1. HfO2 (Pca21), yttrium–carbon defect pair (YHf–CO), charge 0, spin 1/2, on the O site with 4 Hf at a mean 2.18 Å, about C1 symmetry, nucleus: Hf with 7 O at 1.99 to 2.26 Å, 4.54 Å from the atom with the most spin: r2SCAN on HSE06 geometries (remark: the electron may be partly the host's own; the isotropic part lacks core polarization) ¹⁷⁷Hf Fermi contact hyperfine interaction 10.6 MHz, ¹⁷⁷Hf dipolar HFC A_dip (A∥ = A_iso + 2A_dip) 0.90 MHz